crystal; space group; case; functional; remark; defect formation enthalpy ΔHf [eV]
La2Zn3MnGe4; P-4m2, tetragonal; neutral Mn self-interstitial, 30-atom supercell, elemental reference states; SevenNet-0 (machine-learned potential); -; 1.75
Y3Sc2InN6; P4mm; neutral Y-on-In antisite, 48-atom cell, from the pure elements; HSE06 hybrid DFT; doubtful: it includes the strain energy of another functional's geometry; -4.28